Computed values

crystal & symmetry & system & theory & remark & ΔHf (EF = E_VBM + Eg/2) [eV] \\
\hline
smithsonite (ZnCO3) & R-3c & N on O's site, in the growth that favours it most & r2SCAN with HSE06 band edges & - & 2.34 \\
Ba4Ti3O10 & Fmm2 & interstitial O, in the growth that favours it most & r2SCAN with HSE06 band edges & - & 2.01 \\
NaPbB5O9 & P2_1/c, No. 14 & nitrogen atom occupying an oxygen lattice site, 4e site at (0.43, 0.63, 0.73), most favorable growth conditions for the defect & r2SCAN with HSE06 band edges & - & 1.58 \\
Ca2Al2O5 & Fmmm, No. 69 & silicon atom occupying an aluminum lattice site, Wyckoff position 8g (0.32, 0, 0), chemical potential limit giving the lowest defect formation energy & r2SCAN with HSE06 band edges & further charges may be stable & -0.09 \\
Bi3InSn2Se8 & C2/m, No. 12 & zirconium atom occupying a bismuth lattice site, under growth conditions most conducive to the defect, on the 2a site at (0, 0, 0) & r2SCAN+rVV10 with HSE06 band edges & - & 0.27 \\
ordered Hg0.75Zn0.25S & P-43m, No. 215 & iron atom occupying a zinc lattice site, Δμ at the growth limit of lowest defect ΔHf & r2SCAN+rVV10 with HSE06 band edges & - & -0.13 \\
TiSi2O6 & C2/c, No. 15 & neodymium atom occupying a titanium lattice site, Δμ at the growth limit of lowest defect ΔHf & r2SCAN with HSE06 band edges & further charges may be stable & 2.36 \\
CuZn2AlS4 & I-42m, No. 121 & fluorine atom occupying a sulfur lattice site, Δμ at the growth limit of lowest defect ΔHf & r2SCAN with HSE06 band edges & - & 2.09 \\
wurtzite BP & P63mc & interstitial Li, in the growth that favours it most & r2SCAN with HSE06 band edges & - & 2.25 \\
kesterite Ag2ZnSnS4 & - & strontium atom occupying a silver lattice site, 2c position, (x, y, z) = (0, 0.5, 0.25), growth chemical potentials minimizing the defect's E_form & r2SCAN with HSE06 band edges & - & 0.87 \\
LaAlO3 & Cmcm, No. 63 & aluminum vacancy, 4c position, (x, y, z) = (0, 0.41, 0.25), growth chemical potentials minimizing the defect's E_form & r2SCAN with HSE06 band edges & - & 2.12 \\
ZnGa2SiAs4 & I-42m, No. 121 & lithium atom occupying a zinc lattice site, Δμ at the growth limit of lowest defect ΔHf & r2SCAN with HSE06 band edges & - & 0.10 \\
BaAl4O7 & Pnma, No. 62 & potassium atom occupying a barium lattice site, Δμ at the growth limit of lowest defect ΔHf & r2SCAN with HSE06 band edges & further charges may be stable & 0.11 \\
Zn3TeS2 & Cc, No. 9 & hydrogen in an interstitial position, Δμ at the growth limit of lowest defect ΔHf & r2SCAN with HSE06 band edges & - & 1.97 \\
α-PbO2-type MgF2 & - & yttrium atom occupying a magnesium lattice site, Δμ at the growth limit of lowest defect ΔHf & r2SCAN with HSE06 band edges & further charges may be stable & -1.35 \\
Li3SbO4 & P2/c, No. 13 & nickel atom occupying a lithium lattice site, 2e site at (0, 0.65, 0.25), most favorable growth conditions for the defect & r2SCAN with HSE06 band edges & further charges may be stable & -0.11 \\